DFT results

r2SCAN run on CoCr5S8 [P-1] finished: formation energy from the elements = -1.0 eV atom⁻¹
PBE run on Tl2SbF5 [Cmcm] finished: formation energy from the elements = -2.1 eV atom⁻¹
r2SCAN+U run on Li3NiF5 [P1] finished: formation energy from the elements = -2.9 eV atom⁻¹
r2SCAN+rVV10 run on Cd2Mn5Fe2S10 [P-1] finished: formation energy from the elements = -0.8 eV atom⁻¹
r2SCAN+D4 run on BAsO3 [R3c] finished: formation energy from the elements = -1.9 eV atom⁻¹
r2SCAN run on NdMnSb2 [P4/nmm] finished: formation energy from the elements = -0.8 eV atom⁻¹
r2SCAN run on Ba5PdTlPb [Fmmm] finished: formation energy from the elements = -0.5 eV atom⁻¹
r2SCAN run on TiTa2WN4 [P-6m2] finished: formation energy from the elements = -1.2 eV atom⁻¹
PBE run on NaTcO3 [Pnma] finished: formation energy from the elements = -1.6 eV atom⁻¹
HSEsol run on CuAl2PN4 [I-42m] finished: formation energy from the elements = -1.0 eV atom⁻¹
r2SCAN+rVV10 run on CsBaCl3 [I4/mcm] finished: formation energy from the elements = -2.7 eV atom⁻¹
r2SCAN+rVV10 run on HgInGaTe4 [I-4] finished: formation energy from the elements = -0.4 eV atom⁻¹
r2SCAN run on AlF3 [Fd-3m] finished: formation energy from the elements = -3.9 eV atom⁻¹ [measured: AlF3 (R-3c): formation enthalpy = -1510.4 kJ/mol (single crystal, 298.15 K, fluorine combustion calorimetry)]
PBE run on KPt4Sn2 [I4/mcm] finished: formation energy from the elements = -0.4 eV atom⁻¹
r2SCAN run on MnIr2 [P4/mmm] finished: formation energy from the elements = -0.3 eV atom⁻¹
HSE06 run on La2O2Te [I4/mmm] finished: formation energy from the elements = -3.2 eV atom⁻¹
r2SCAN+U+rVV10 run on MnSbF8 [Cmmm] finished: formation energy from the elements = -2.5 eV atom⁻¹
r2SCAN+D4 run on As6O5Cl8 [P1] finished: formation energy from the elements = -1.0 eV atom⁻¹
PBE run on Zr3N4 (zirconium(IV) nitride) [P63] finished: formation energy from the elements = -1.4 eV atom⁻¹
r2SCAN run on Er3ReSi2 [P63/mcm] finished: formation energy from the elements = -0.4 eV atom⁻¹
r2SCAN run on K2LiTi3As4 [C222] finished: formation energy from the elements = -0.8 eV atom⁻¹
r2SCAN run on USiS [P4/nmm] finished: formation energy from the elements = -1.2 eV atom⁻¹
r2SCAN run on Na4Ni3FeO8 [C2/m] finished: formation energy from the elements = -1.5 eV atom⁻¹
r2SCAN run on VMoP2 [Imm2] finished: formation energy from the elements = -0.8 eV atom⁻¹